Crystal & Space group & System & Method & Mobility of electrons at 300 K by AMSET [cm²/(V s)] & Seebeck coefficient with 10¹⁹ electrons per cm³ at 300 K by AMSET [μV/K] & Peak power factor with electrons at 300 K by AMSET [μW/(cm K²)] \\
\hline
Ga2LiSbSe2 & P63mc & temperature: 300, carriers: electrons, doping: 19 & AMSET in r2SCAN with spin-orbit coupling & 237 & -184 & 11.0 \\
VCuK2Te4 & Fddd & temperature: 300, carriers: electrons, doping: 19 & AMSET in r2SCAN with spin-orbit coupling & 8 & -408 & 19.1 \\